DFT results

NaFe5O8 [P4332], element: O, hole: whole; r2SCAN, with a whole hole; O K-edge E_0 (first inflection, FCH) 529.5 eV; O K-edge first-peak energy with a full core hole 531.8 eV; X-ray absorption cross section at the first maximum of the oxygen K edge in the full-core-hole approximation 0.685 Mb; energy of the strongest O K-edge peak (full core hole) 540.5 eV